First-principles data

- Ag2 C2 Mg1 O6 in R3̄: DFT-LDA formation energy from the elements -1.47 eV atom⁻¹
- Mo2CSi in R-3m: DFT (PBEsol) formation energy from the elements -0.16 eV atom⁻¹
- HfSnO4 in P-4m2: DFT (PBE) formation energy from the elements -2.50 eV atom⁻¹
- Hf1 O6 Sr2 Ti1 in P4/mbm: SevenNet-0 (machine-learned potential) formation energy from the elements -3.30 eV atom⁻¹
- Hg1 Mg1 Se2 in R3m: DFT (PBEsol) formation energy from the elements -0.70 eV atom⁻¹
- Al1 As3 Ga1 In1 in Imm2: DFT (PBEsol) formation energy from the elements -0.30 eV atom⁻¹
- Ru1 Se4 Sn1 in Cmmm: DFT-LDA (remark: doubtful: it includes the strain energy of another functional's geometry) formation energy from the elements -0.03 eV atom⁻¹
- W2MoC3Si3 in I4mm: optB88-vdW (remark: doubtful: it includes the strain energy of another functional's geometry) formation energy from the elements 0.41 eV atom⁻¹